{"formula": "divanadium nitride", "sg": "P-31m, No. 162", "case": "Ge diffusion via vacancies, V-site substitutional–vacancy pair, vacancy also on the V site", "xc": "RPBE on r²SCAN geometries", "remark": "not checked against measurements; the host rearranges differently round the pair and the lone vacancy", "impurity–vacancy binding energy (positive if attractive) [eV]": 0.99}
{"formula": "tantalum heminitride", "sg": "P-31m, No. 162", "case": "La diffusion via vacancies, Ta-site substitutional–vacancy pair, vacancy also on the Ta site", "xc": "r2SCAN meta-GGA", "remark": "not checked against measurements", "impurity–vacancy binding energy (positive if attractive) [eV]": 1.11}
{"formula": "Mo3Si", "sg": "Pm-3n", "case": "Hf migration by the vacancy mechanism, on Mo's site, paired with a vacancy of Mo", "xc": "optB86b-vdW on r²SCAN geometries", "remark": "not checked against measurements", "impurity–vacancy binding energy (positive if attractive) [eV]": 0.50}
{"formula": "TiSi2", "sg": "Fddd", "case": "Ca migration by the vacancy mechanism, on Si's site, paired with a vacancy of Si, axes a < b < c", "xc": "optB86b-vdW on r²SCAN geometries", "remark": "not checked against measurements", "impurity–vacancy binding energy (positive if attractive) [eV]": 1.37}
{"formula": "zirconium(III) nitride", "sg": "Fm-3m, No. 225", "case": "Pd diffusion via vacancies, N-site substitutional–vacancy pair, vacancy also on the N site", "xc": "optB86b-vdW on r²SCAN geometries", "remark": "not checked against measurements", "impurity–vacancy binding energy (positive if attractive) [eV]": 0.03}
{"formula": "vanadium(III) nitride", "sg": "P-6m2, No. 187", "case": "Ag diffusion via vacancies, V-site substitutional–vacancy pair, vacancy also on the V site", "xc": "r2SCAN meta-GGA", "remark": "not checked against measurements; a structure wasn't relaxed in its final electronic state", "impurity–vacancy binding energy (positive if attractive) [eV]": 0.45}
{"formula": "RhAl", "sg": "Pm-3m", "case": "Na migration by the vacancy mechanism, on Rh's site, paired with a vacancy of Rh", "xc": "PBEsol on r²SCAN geometries", "remark": "not checked against measurements", "impurity–vacancy binding energy (positive if attractive) [eV]": 0.13}
{"formula": "niobium diboride", "sg": "P6/mmm, No. 191", "case": "Pd diffusion via vacancies, Nb-site substitutional–vacancy pair, vacancy also on the Nb site", "xc": "optB86b-vdW on r²SCAN geometries", "remark": "not checked against measurements", "impurity–vacancy binding energy (positive if attractive) [eV]": 0.11}
{"formula": "Ta2AlC", "sg": "P6_3/mmc, No. 194", "case": "Re diffusion via vacancies, Al-site substitutional–vacancy pair, vacancy also on the Al site", "xc": "RPBE on r²SCAN geometries", "remark": "not checked against measurements", "impurity–vacancy binding energy (positive if attractive) [eV]": 0.04}
{"formula": "ditantalum carbide", "sg": "P-3m1, No. 164", "case": "Sc diffusion via vacancies, Ta-site substitutional–vacancy pair, vacancy also on the Ta site", "xc": "RPBE on r²SCAN geometries", "remark": "not checked against measurements", "impurity–vacancy binding energy (positive if attractive) [eV]": 0.50}
{"formula": "Ni2Al3", "sg": "P-3m1, No. 164", "case": "Au diffusion via vacancies, Ni-site substitutional–vacancy pair, vacancy also on the Ni site", "xc": "RPBE on r²SCAN geometries", "remark": "not checked against measurements", "impurity–vacancy binding energy (positive if attractive) [eV]": 0.13}
{"formula": "W2C", "sg": "P-31m", "case": "Sn migration by the vacancy mechanism, on W's site, paired with a vacancy of W", "xc": "r2SCAN meta-GGA", "remark": "not checked against measurements; the host rearranges differently round the pair and the lone vacancy", "impurity–vacancy binding energy (positive if attractive) [eV]": 1.44}
{"formula": "iridium(IV) oxide", "sg": "P4_2/mnm, No. 136", "case": "Si diffusion via vacancies, Ir-site substitutional–vacancy pair, vacancy also on the Ir site", "xc": "r2SCAN meta-GGA", "remark": "not checked against measurements", "impurity–vacancy binding energy (positive if attractive) [eV]": 0.02}
{"formula": "molybdenum hemicarbide", "sg": "Pbcn, No. 60", "case": "Zn diffusion via vacancies, on the Mo site, paired with a V_Mo, axes a < c < b", "xc": "r2SCAN meta-GGA", "remark": "not checked against measurements", "impurity–vacancy binding energy (positive if attractive) [eV]": 0.20}
{"formula": "dinickel silicide", "sg": "Pnma, No. 62", "case": "Fe diffusion via vacancies, Ni sublattice, paired with V_Ni, lattice parameters b < a < c", "xc": "optB86b-vdW on r²SCAN geometries", "remark": "not checked against measurements", "impurity–vacancy binding energy (positive if attractive) [eV]": 0.00}
{"formula": "MoN", "sg": "Pnma", "case": "Fe migration by the vacancy mechanism, on Mo's site, paired with a vacancy of Mo, axes b < c < a", "xc": "RPBE on r²SCAN geometries", "remark": "not checked against measurements; the perfect host can distort, which makes this less sure", "impurity–vacancy binding energy (positive if attractive) [eV]": 0.03}
{"formula": "iridium monosilicide", "sg": "Pnma, No. 62", "case": "Pd diffusion via vacancies, Ir sublattice, paired with V_Ir, lattice parameters b < a < c", "xc": "RPBE on r²SCAN geometries", "remark": "not checked against measurements", "impurity–vacancy binding energy (positive if attractive) [eV]": 0.02}
{"formula": "copper dialuminide", "sg": "I4/mcm, No. 140", "case": "Ir diffusion via vacancies, from substitutional Ir on the Al sublattice plus an Al vacancy, the most stable pair having Ir on an Cu site", "xc": "RPBE on r²SCAN geometries", "remark": "not checked against measurements; a lower, disordered structure isn't counted; the host rearranges differently round the pair and the lone vacancy", "impurity–vacancy binding energy (positive if attractive) [eV]": 0.49}
{"formula": "gold dialuminide", "sg": "Fm-3m, No. 225", "case": "Be diffusion via vacancies, Al-site substitutional–vacancy pair, vacancy also on the Al site", "xc": "PBEsol on r²SCAN geometries", "remark": "not checked against measurements", "impurity–vacancy binding energy (positive if attractive) [eV]": 0.01}
{"formula": "dititanium nitride", "sg": "P4_2/mnm, No. 136", "case": "Rh diffusion via vacancies, Ti-site substitutional–vacancy pair, vacancy also on the Ti site", "xc": "r2SCAN meta-GGA", "remark": "not checked against measurements", "impurity–vacancy binding energy (positive if attractive) [eV]": 0.57}
{"formula": "Ru2Al3", "sg": "I4/mmm, No. 139", "case": "Sc diffusion via vacancies, Al-site substitutional–vacancy pair, vacancy also on the Al site", "xc": "PBEsol on r²SCAN geometries", "remark": "not checked against measurements", "impurity–vacancy binding energy (positive if attractive) [eV]": 0.10}
{"formula": "niobium disilicide", "sg": "P6_222, No. 180", "case": "Ir diffusion via vacancies, Si-site substitutional–vacancy pair, vacancy also on the Si site", "xc": "r2SCAN meta-GGA", "remark": "not checked against measurements", "impurity–vacancy binding energy (positive if attractive) [eV]": 0.86}